Calculated properties

* Ti at the Σ5 (310)[001] symmetric tilt grain boundary in fcc Al, substituting on the most open Al site, one solute atom per 1.01 nm²: r2SCAN (remark: this method missed its lab check; may depend on the cell's size) dopant or impurity segregation energy, bulk Al substitutional site as zero (negative if trapped) 0.20 eV